r²SCAN predicts that tungsten at the scandium position (WSc) in ScRhZn<sub>4</sub> (F-43m) (on 1 of 4 sublattice sites) has a net μ<sub>spin</sub> per cell of 3 μB and a max. atomic spin moment m<sub>s</sub> of 1.674 μB.

r²SCAN+rVV10 gives cobalt at the silver position (CoAg) (site 2 of 2) in Ag<sub>3</sub>PS<sub>4</sub> (Pmn2<sub>1</sub>) (on 1 of 12 sublattice sites) a net μ<sub>spin</sub> per cell of 2 μB and a max. atomic spin moment m<sub>s</sub> of 1.811 μB.

PBEsol predicts that palladium at the ruthenium position (PdRu) in RuCoCu<sub>2</sub> (P4/mmm) (on 1 of 9 sublattice sites) (remark: doubtful) has a net μ<sub>spin</sub> per cell of 17.69 μB.

optB86b-vdW predicts that As substituting for O (site 1 of 4) in Ag2ZnSiO4 (Pc) (1 in 16) (remark: doubtful: the moment doesn't fit the electron count, so bands are partly filled on this k-mesh) has a net μ<sub>spin</sub> per cell of 0.850 μB and a max. atomic spin moment m<sub>s</sub> of 0.135 μB.

PBEsol gives fluorine at the oxygen position (FO) (next to 1 Zn) in Sr<sub>2</sub>CoZnO<sub>2</sub>Se<sub>2</sub> (Cm) (on 1 of 8 sublattice sites) (remark: doubtful) a net μ<sub>spin</sub> per cell of 0.020 μB and a max. atomic spin moment m<sub>s</sub> of 1.840 μB.

r²SCAN gives iron at the cobalt position (FeCo) in LaCoN<sub>3</sub> (C2/m) (12.5% Fe doping) (remark: doubtful) a net μ<sub>spin</sub> per cell of 1 μB and a max. atomic spin moment m<sub>s</sub> of 1.654 μB.

r²SCAN+D3(BJ) gives antimony at the silicon position (SbSi) in wurtzite-kesterite Cu<sub>2</sub>ZnSiS<sub>4</sub> (on 1 of 4 sublattice sites) a net μ<sub>spin</sub> per cell of 1 μB and a max. atomic spin moment m<sub>s</sub> of 0.139 μB.

r²SCAN predicts that a neutral phosphorus monovacancy (VP) (site 1 of 3) in In<sub>6</sub>P<sub>5</sub>As (Pmm2) (supercell size: 24 atoms) (remark: doubtful: the moment doesn't fit the electron count, so bands are partly filled on this k-mesh) has a net μ<sub>spin</sub> per cell of 0.889 μB and a max. atomic spin moment m<sub>s</sub> of 0.090 μB.

HSE06 gives a neutral selenium monovacancy (VSe) in Cu<sub>3</sub>FeSe<sub>4</sub> (P-43m) (supercell size: 32 atoms) a net μ<sub>spin</sub> per cell of 12.01 μB and a max. atomic spin moment m<sub>s</sub> of 3.504 μB.

mBEEF gives a neutral calcium monovacancy (VCa) (site 1 of 2) in KCa<sub>2</sub>O<sub>6</sub>I (R3) (supercell size: 40 atoms) a net μ<sub>spin</sub> per cell of 2 μB and a max. atomic spin moment m<sub>s</sub> of 0.364 μB.

r²SCAN+rVV10 predicts that zirconium at the titanium position (ZrTi) (13-fold site) in Ti<sub>4</sub>MnAu<sub>3</sub> (P4/mmm) (6.25% Zr doping) (remark: doubtful) has a net μ<sub>spin</sub> per cell of 9.229 μB.

HLE16 gives a neutral gallium-on-nitrogen antisite (GaN) (next to 2 Al and 2 Ga) in GaAl<sub>2</sub>N<sub>3</sub> (I-4m2) (supercell size: 54 atoms) a net μ<sub>spin</sub> per cell of 1.999 μB and a max. atomic spin moment m<sub>s</sub> of 0.636 μB.

PBEsol predicts that phosphorus at the oxygen position (PO) in anticotunnite Li<sub>2</sub>O (25% P doping) (remark: doubtful) has a net μ<sub>spin</sub> per cell of 0.088 μB and a max. atomic spin moment m<sub>s</sub> of 0.055 μB.

r²SCAN gives Sb substituting for Te in KAuTe2 (P4/mbm) (1 in 16) a net μ<sub>spin</sub> per cell of 0.999 μB and a max. atomic spin moment m<sub>s</sub> of 0.299 μB.

HSE06 gives a neutral sodium monovacancy (VNa) in NaMoCl<sub>6</sub> (R-3) (supercell size: 32 atoms) a net μ<sub>spin</sub> per cell of 3 μB and a max. atomic spin moment m<sub>s</sub> of 0.845 μB.

AM05 gives carbon at the nitrogen position (CN) (site 5 of 6) in BaWN<sub>3</sub> (P1) (on 1 of 18 sublattice sites) a net μ<sub>spin</sub> per cell of 0.996 μB and a max. atomic spin moment m<sub>s</sub> of 0.369 μB.